Calculated properties

| compound | symmetry | system | method | remark | result |
|---|---|---|---|---|---|
| pristine AlN(10-10) | - | C atom (in C2H6N; bonded to 3 H and N; C-N 1.43 Å) of reacted ZrCp(NMe2)3 (split into C9H17N2Zr (on Al and N) and C2H6N (on Al)), surface coverage 0.59 nm⁻² | r2SCAN on r2SCAN+rVV10 geometries | other products may be lower | ground-state q_Bader(C) 0.32 e; Bader charge on core-ionised C, counting the hole's positive charge -0.79 e; gain in QTAIM electron population of the adsorbate due to the core hole (exaggerates the charge transfer) 0.17 |
| hydrogen at a Σ3 (112)[1-10] symmetrical tilt grain boundary in face-centered cubic aluminum | - | interstitial solute, N/A = 2.56 nm⁻² | r2SCAN | - | minimum H-Al distance 1.76 Å; segregation-induced normal expansion of the grain boundary, relative to the undecorated boundary 0.01 Å |
| Ge(100)-(2×1), with one H on each dimer atom | - | etch step (*Ge)2(*GeH)Ge(CH3) + HCl(g) → (*Ge)2GeCl(CH3) + *GeH2 (HCl breaking the Ge-Ge dimer bond), 1.28 nm² cell | transition-state theory on HSE06-D3(BJ)//r2SCAN+rVV10 with a ωB97M-V cluster correction | r2SCAN+rVV10 missed its lab check on barriers | log10 of the reaction rate per free site in s⁻¹ from the gas phase at 1 Torr and 25 °C -18.8; log10 of the reaction rate per free site in s⁻¹ from the gas phase at 1 Torr and 250 °C -9.4; log10 of the reaction rate per free site in s⁻¹ from the gas phase at 1 Torr and 600 °C -4.2; log10(k/s⁻¹) for barrier crossing from the adsorbed state at 25 °C -12.1 |
| clean (111) surface of Ag | - | reaction ZnEt2 → ZnEt* + Et* (dissociative adsorption), 1.15 nm² slab cell | r2SCAN+rVV10 | this method missed its lab check on barriers | activation energy with respect to the adsorbed reactant 0.40 eV; transition state energy with respect to the isolated reactants -0.59 eV; reverse barrier 0.09 eV; overall energy barrier (largest rise from any state to a later one) 0.40 eV |
| hexagonal Ru (ruthenium) | #194 | Mo randomly substituted for Ru, c = 12.0/100 per lattice site | PBEsol | - | RMS atomic displacement from lattice sites 0.03 Å; largest eigenvalue of the strain tensor relative to the volume-matched perfect crystal, in any cell, accurate to within 2 points 0.2 % |
| an extra Ge atom in amorphous Ti38B25N37 | - | relaxed from the largest voids, mean over sites | r2SCAN | not checked against measurements; a learned potential made the glass | dissolution energy relative to bulk Ge 1.98 eV |
| isolated Ir adatom on 1 ML pseudomorphic Cu/Ir(111) | - | - | transition-state theory on PBEsol with r2SCAN+rVV10's prefactor | not checked against measurements; it's partly embedded in the top layer; the added element's arrangement is assumed; the prefactor is assumed, and may be tenfold off | per-path rate constant for adatom exchange with a surface atom at 25 °C 2.8e+09 s⁻¹; per-path rate constant for adatom exchange with a surface atom at 100 °C 1.3e+10 s⁻¹; per-path rate constant for adatom exchange with a surface atom at 250 °C 7.7e+10 s⁻¹; per-path rate constant for adatom exchange with a surface atom at 400 °C 2.1e+11 s⁻¹ |
| hexagonal CdSe (cadmium selenide) | #186 | Na_i at the I2 fault lying in the (0001) plane, charge state +1 | HSE06 on r2SCAN geometries (VASP) | not checked against measurements; uncertain by about 0.01 eV from the potential step across the fault | minimum segregation energy over sites in the planar fault, for the side of the polar fault on which the defect has the lower energy, negative if bound to the fault 0.274 eV; dopant segregation energy at the most favorable site near the fault, taken from the side of the polar fault with the lower dopant energy, negative values meaning segregation is favored -0.001 eV |
| reaction Co(CH2CHCH2)* → Co* + CH2CHCH2* on CoSi2(110) | - | - | non-spin-polarized r2SCAN+rVV10//rev-vdW-DF2 | the same calculation in rev-vdW-DF2 missed its lab check; these minima needn't be the lowest | activation barrier of the forward step, referenced to the local minimum just before the saddle point 0.467 eV; Ea,rev from the local minimum directly following the TS 0.884 eV |
| MgZnO₂ (Pmc21) with 12.5% of the Zn sites occupied by Sb (2.6×10²¹ cm⁻³) | - | chemically ordered alloy, supercell of neutral dopants, lattice constants from undoped r2SCAN, m dopant site, SOC not included | HSE06 on r2SCAN geometries | not checked against measurements; the host is distorted throughout the cell; another form is close in energy, and other methods may prefer it | mean energy of the minority-spin Sb p level in the conduction band (above the valence band edge) 5.83 eV; bottom of the minority-spin Sb p level in the conduction band (above the valence band edge) 4.85 eV; top of the minority-spin Sb p level in the conduction band (above the valence band edge) 6.84 eV; filling of the minority-spin Sb p level in the conduction band 0.0 %; share on Sb of the minority-spin Sb p level in the conduction band 43 % |
| La₂O₃ bulk phase | P-3m1 | etch reaction 1/2 La2O3(s) + 3 HCl(g) + 2 pyridine(g) → LaCl3(py)2(g) + 1.5 H2O(g) (py = pyridine) | rev-vdW-DF2//r2SCAN+rVV10 | only r2SCAN+rVV10 has a lab check's verdict | energy of the overall reaction per atom removed -1.83 eV |
| amorphous oxide of In and Ga in the atomic ratio 1:5 | - | O atom (bonded to 3 Ga; 2.44 Å from the defect) at an O vacancy holding two H (charge +2; as one H on metal and a hydroxyl; the missing O was bonded to 3 Ga; nearest metals Ga at 1.9 Å, Ga at 1.9 Å, Ga at 3.1 Å, Ga at 3.8 Å and Ga at 3.9 Å) | r2SCAN | not checked against measurements; a learned potential made the glass; without the cell's charged background, about 0.2 eV higher per unit of positive charge; with the core hole its sign may differ | initial-state O 1s core-level shift (CLS) from the mean O binding energy in the defect-free film 0.90 eV; initial-state O 1s core-level binding energy shift relative to the same atom in the defect-free structure 0.17 eV |